First-principles data

compound  case  functional  remark  ⁹¹Zr isotropic hyperfine coupling constant [MHz]
baddeleyite (zirconia)  V<sub>O</sub>-H<sub>i</sub> pair, charge -2, spin 1/2, on the O site with 4 Zr at a mean 2.21 Å, about C1 symmetry, nucleus: Zr with 6 O at 2.11 to 2.29 Å, with the most spin  DD-PBE0 on HSE06 geometries  hardly checked against measurements for such a metal; much of the isotropic part may be the PAW potential's error; the isotropic part is numerically unsure by about 3 MHz; the orbital term is left out, and may be large; the isotropic part lacks core polarization  36.9